Simulation summary

| Crystal | Space group | Case | Theory | Remark | Result |
|---|---|---|---|---|---|
| 4H-SiC | - | N_i migration, path: the lowest for long-range travel within one plane, charge 0 | DFT-PBEsol | a rival form or path lies close; the supercell may bias an open shell's anisotropy; not checked against measurements | slope of the migration barrier with tensile biaxial strain in the (001) plane -33 meV/%; slope of the migration barrier with tensile strain under uniaxial stress along [100] (minimum over orientations) -72 meV/%; slope of the migration barrier with tensile strain under uniaxial stress along [100] (maximum over orientations) 99 meV/% |
| Ni | - | P substitutional (P_Ni) | RPBE | - | local moment on the solute 0.0 μB; change in the total moment from the defect -2.2 μB |
| AgSr | No. 62 | r2SCAN-relaxed structure, b < c < a | PBEsol + Boltzmann transport with a constant relaxation time | the same calculation in r2SCAN missed its lab check on Hall coefficients for a constant mean free path | ordinary weak-field Hall coefficient at 295 K (negative if electron-like) (field along a) 3.30 ×10⁻¹⁰ m³/C; ordinary weak-field Hall coefficient at 295 K (negative if electron-like) (field along b) -2.17 ×10⁻¹⁰ m³/C; ordinary weak-field Hall coefficient at 295 K (negative if electron-like) (field along c) 1.83 ×10⁻¹⁰ m³/C; ordinary weak-field Hall coefficient at 295 K (negative if electron-like) (averaged over directions) 0.987 ×10⁻¹⁰ m³/C |
| the reaction SiClN(C(CH3)(NCH3))(CH3)* → Me-amd* + SiCl* on Co/Si-terminated CoSi(100) | - | Me-amd: N,N'-dimethylacetamidinate | harmonic transition-state theory on rev-vdW-DF2 | this method missed its lab check on barriers | log10 of the forward rate constant in s⁻¹ (200 °C) 12.5; log10 of the forward rate constant in s⁻¹ (300 °C) 12.5; log10 of the forward rate constant in s⁻¹ (400 °C) 12.6; log10 of the backward rate constant in s⁻¹ (300 °C, per site at unit coverages) 8.9 |
| gaseous [Y(OtBu)3]2 | - | - | PBE0-D3(BJ) | - | dipole moment 0.35 D; HOMO energy -7.00 eV; calculated HOMO-LUMO gap 6.43 eV; zero-point energy 1971.5 kJ/mol; standard entropy at 298 K 1120 J/(mol K); harmonic wavenumber of the strongest infrared band 1240 cm-1 |
| monoclinic HfO2 | No. 14 | interstitial N atom (N_i), charge 0, spin 1/2, about C1 symmetry, nucleus: Hf with 7 O at 2.09 to 2.29 Å and 1 N at 2.19 Å, 2.19 Å from the atom with the most spin | DFT-HSE06 | the isotropic part lacks core polarization | principal ¹⁷⁷Hf hyperfine value (smallest in size) -9.41 MHz; principal ¹⁷⁷Hf hyperfine value (middle in size) -11.3 MHz; principal ¹⁷⁷Hf hyperfine value (largest in size) -11.9 MHz |
| N-decorated O vacancy near the interface of amorphous Al2O3 on amorphous InGaZnO4 | - | 5.1 Å from interface 2 on the amorphous Al2O3 side | DFT-r2SCAN | one site in one model; includes a wider rearrangement of the stack; a lower structure may be missing; an unsure charge correction; not checked against measurements | passivation reaction energy (negative if exothermic) exchanging atoms with N2 molecules (Fermi level at mid-gap of amorphous InGaZnO4) 3.07 eV; passivation reaction energy (negative if exothermic) from NH3, releasing 3/2 H2 (Fermi level at mid-gap of amorphous InGaZnO4) 4.06 eV |
| HBr on clean C54-TiSi2(001) | - | adsorbed as the whole molecule, 0.64 per square nanometre | rev-vdW-DF2 | not checked against measurements; the thin slab distorts; the surface is metastable, as it has a lower form; at best metastable, as a reacted form is lower in r2SCAN+rVV10 | adsorption energy (negative if bound) -0.57 eV |
| SiGe:Al (F-43m, N_Al = 8.7×10²⁰ cm⁻³, 3.7% of Si sites) | - | ordered alloy phase, periodic dopants in the neutral charge state, undoped r2SCAN lattice vectors, spin-orbit effects omitted | TASK on r²SCAN geometries | not checked against measurements | energy of the conduction valley at L relative to the band edge (undoped host) 0.541 eV; change on doping in the energy of the conduction valley at L relative to the band edge 0.012 eV |
| the gas-phase reaction AlH3(NMe3) → AlH3 + NMe3 | - | - | a collision-limit estimate on r²SCAN-D4//PBE0-D3(BJ) | not checked against measurements | log10 of an upper bound on the high-pressure rate constant in s⁻¹ (200 °C) 2.5; log10 of an upper bound on the high-pressure rate constant in s⁻¹ (300 °C) 5.1; log10 of an upper bound on the high-pressure rate constant in s⁻¹ (400 °C) 6.9 |
| wz-Al0.75Sc0.25N alloyed with P at an anion fraction of 4.17% | - | stress-free, Al36Sc12P2N46 SQS supercell, one configuration | DFT (LDA) | not checked against measurements | lattice constant a 3.232 Å; lattice constant c 4.980 Å |
| amorphous In-Ga-Zn oxide (In:Ga:Zn = 2:1:2) | - | In atom (with a share of the trapped electrons; neighbours O at 2.09, 2.16, 2.26 and 2.30 Å; nearest metal Ga at 2.59 Å; 3.62 Å from the defect) at an O vacancy holding one H (charge -1; as H on metal; the missing O was bonded to 2 Ga and 1 Zn; nearest metals Zn at 1.7 Å, Ga at 1.8 Å, Ga at 2.6 Å, Zn at 2.9 Å and In at 3.2 Å) | LAK ΔSCF on r²SCAN geometries | not checked against measurements; a learned potential made the glass; it may ionize in a larger cell; metals trap two of the electrons, and in HSE06 such forms are almost never as stable as charge +1; includes a lasting rearrangement of the glass; without the cell's charged background, about 0.2 eV higher per unit of positive charge | core-level In 3d binding-energy shift (relative to its element's mean in the defect-free film) -0.29 eV |
| gas-phase reaction Co(acac)3 → Co(acac)2 + acac | - | acac: acetylacetonate | RPBE//PBE0-D3(BJ) | not checked against measurements | reaction enthalpy at 298 K 169.3 kJ/mol |
| CF3C(O)O adsorbed on Ru(0001) | - | - | rev-vdW-DF2 | this method missed its lab check | formation energy (against H2O(g), CH4(g), HF(g) and H2(g)) 3.28 eV |
| gas-phase dissociative ionization e⁻ + NiCl2(NHMe2) → NiCl(NHMe2)⁺ + Cl + 2 e⁻ | - | - | ωB97M-V//ωB97X-D3(BJ) | not checked against measurements | thermochemical threshold energy at 0 K 10.97 eV |
| amorphous indium zinc oxide with an atomic In:Zn ratio of 1:3 | - | 18 In atoms, melt-quench model no. 3, without defects | HSE06 on r²SCAN geometries | such values missed their lab check, which had only other elements; a learned potential made the glass | mean size of the quadrupole coupling C_Q of ¹¹⁵In (over all) 194 MHz; mean size of the quadrupole coupling C_Q of ¹¹⁵In (over the 10 bonded to 5 O) 191 MHz; mean size of the quadrupole coupling C_Q of ¹¹⁵In (over the 8 bonded to 6 O) 199 MHz |